DFT results

crystal  symmetry  case  theory  remark  result
(001)-oriented Au8In2Ge surface  Immm, No. 71  d_slab = 17.7 Å  TM  -  work function 4.50 eV
Rh8Pd  I4/mmm  (100) surface, 8.0 Å film  rVV10  doubtful: it includes the strain energy of another functional's geometry  surface formation energy 2.68 J/m2
(10-10)-oriented Y3Pt2AgIn3 surface  P-62m, No. 189  d_slab = 13.3 Å  HSE  -  calculated band-gap energy 0.00 eV
LiMgPtSb  F-43m, No. 216  neutral Mg_Li, vs. pure elements, 32 atoms/cell  r²SCAN  -  formation energy E_f 1.89 eV
Cs2ThIBr5  I4mm  -  r²SCAN  -  harmonic mean of the directional hole effective masses 1.176 m0; excess enthalpy over a mechanical mixture of Fm-3m Cs2ThI6 and Fm-3m Cs2ThBr6 3.808 meV/atom
(11-20)-oriented HgZn4Se2Te3 surface  R3m, No. 160  d_slab = 4.2 Å  AM05  -  electron affinity χ 2.97 eV
TiMo3C2N2  P3m1, No. 156  neutral Va_N (next to 6 Mo), 32 atoms per supercell  HSE  -  N(E) within ~0.4 eV of EF 0.276 states/eV per atom; spin polarization around the Fermi energy -2.86 %; net spin magnetic moment per cell 4.786 μB; maximum spin magnetic moment on a single atom 0.552 μB
(100)-oriented YTaGe surface  P4/nmm, No. 129  d_slab = 4.0 Å  r²SCAN  -  ⟨dNN⟩ 2.728 angstrom; film thickness (nucleus to nucleus) 2.064 angstrom; minimum atomic pair distance r_min 2.681 angstrom
(001)-oriented RuAl12 surface  Im-3, No. 204  d_slab = 3.7 Å  HSE  doubtful: it includes the strain energy of another functional's geometry  surface formation energy 1.22 J/m2
Zr3Mn3Ir3Si2Ge  Imm2, No. 44  -  r²SCAN  doubtful  effective mass of electrons 1.94 m0
(001)-oriented YNiZn3 surface  P21/m, No. 11  d_slab = 13.0 Å  HISS  -  N(E) within ~0.2 eV of EF 0.498 states/eV per atom
Ge2SeTe  -  two-dimensional (2D) nanosheet, biaxially strained in-plane by +0.75%  r²SCAN  -  calculated largest Eg near the Fermi energy 0.727 eV; calculated gap between the highest occupied and lowest unoccupied levels 0.727 eV
(11-20)-oriented NaLiBe2As2 surface  P-3m1, No. 164  d_slab = 5.7 Å  HSE  -  surface formation energy 0.79 J/m2
Tl6SI4  P4/mnc, No. 128  neutral Va_Tl (site 1 of 2), 44 atoms per supercell  DD-r2SCANH  doubtful  net spin magnetic moment per cell 1 μB
ZrTaW4  P63mc  -  GGA-PBEsol  -  bulk modulus B0 247 GPa
MoRuAl4  Cmmm  (010) surface, 4.2 Å film  r²SCAN  -  N(E) within ~0.2 eV of EF 0.162 states/eV per atom
Ag2CdSiS2Se2  C2, No. 5  As_Se, 1-in-8 replacement  mBEEF  doubtful: it includes the strain energy of another functional's geometry  energy of substitution 1.43 eV
Y3Au5  P-62m, No. 189  -  PET-OMat-S (machine-learned potential)  without LO-TO splitting  ω_max(Γ) 155 cm-1
Ta6MoW4Co  Imm2, No. 44  -  r²SCAN  -  atomic volume 16.4 A^3/atom
(100)-oriented Ir8In surface  I4/mmm, No. 139  d_slab = 8.2 Å  HSE  doubtful: it includes the strain energy of another functional's geometry  surface formation energy 3.04 J/m2
barium yttrium tantalate (Ba2YTaO6)  I4/m, No. 87  (100) slab, d_slab = 8.9 Å  PET-OMAD-S+D3(BJ) (machine-learned potential)  -  surface formation energy 1.56 J/m2
(11-20)-oriented RbK3Na2As2 surface  P3m1, No. 156  d_slab = 8.0 Å  r2SCAN+rVV10  -  electron affinity χ 2.37 eV
(100)-oriented GdNi4As2 surface  P42/mnm, No. 136  d_slab = 10.8 Å  PBEsol+U  -  magnetic moment 1.06 μ_B/atom
(001)-oriented TaRh2 surface  I41/amd, No. 141  d_slab = 17.9 Å  HSE  -  calculated band-gap energy 0.00 eV
PtOF2  -  Se_F (2-fold site) in a sheet, 1-in-16 replacement  r²SCAN  -  energy of substitution 2.00 eV
Pb3SeTe2  Immm, No. 71  -  r²SCAN  -  atomic volume 33.1 A^3/atom
(11-20)-oriented ThCd2 surface  P6/mmm, No. 191  d_slab = 10.0 Å  HISS  doubtful: it includes the strain energy of another functional's geometry  surface formation energy 1.02 J/m2
anticotunnite magnesium silicide  -  -  r²SCAN  -  N(E) within ~0.4 eV of EF 0.169 states/eV per atom
Y3AsS2  P-3m1, No. 164  -  GGA-PBEsol  -  N(E) within ~0.2 eV of EF 0.365 states/eV per atom
Pb2SeTe  P4/nmm, No. 129  neutral Va_Te, vs. pure elements, 32 atoms/cell  SevenNet-l3i5 (machine-learned potential)  -  formation energy E_f 1.54 eV
Cr2Ta2C3  C2/m  (110) surface, 8.6 Å film  HISS  -  calculated band-gap energy 0.00 eV
(010)-oriented Hf2RuSi2 surface  C2/m, No. 12  d_slab = 8.0 Å  HISS  -  work function 4.47 eV